Calculated properties

Compound; Functional; Remark; Result
RuAl deposited on AlGaN2(0001); r2SCAN with HSE06 band edges; this method failed its lab check; "electron barrier 2.25 eV; hole barrier 1.93 eV"
NiAl(110)–phosphorene monolayer interface; r2SCAN+rVV10 with HSE06 band edges; this method failed a lab check: a barrier's change between two contacts, against spectra; "electron barrier 0.445 eV; hole barrier 1.073 eV"
PtTe deposited on 4H-SiC(0001); r2SCAN with HSE06 band edges; this method failed its lab check; "electron barrier 1.02 eV; hole barrier 2.11 eV"
tetragonal BaO2(001) with a MoSi2-type TaNi2(110) overlayer; r2SCAN+rVV10 with HSE06 band edges; this method failed a lab check: a barrier's change between two metals on one substrate; "electron barrier 3.02 eV; hole barrier 0.84 eV"
Sn on AlGaSb2(001); r2SCAN with HSE06 band edges; "this method failed a lab check: a barrier's change between two contacts on one III–V crystal; this method failed a lab check: a barrier's change between two nitrides or other such compounds on Si or Ge"; "electron barrier 0.06 eV; hole barrier 0.79 eV"
ErAu deposited on α-Ga2O3(0001); r2SCAN with HSE06 band edges; "this method failed its lab check; 4f levels left out"; "electron barrier 0.26 eV; hole barrier 4.36 eV"
RhSi on Si(111), with segregated S; r2SCAN with HSE06 band edges; this method failed its lab check; "electron barrier 0.29 eV; hole barrier 0.83 eV"
AlN(10−10) with an Au(001) overlayer; r2SCAN+rVV10 with HSE06 band edges; -; electron barrier 3.30 eV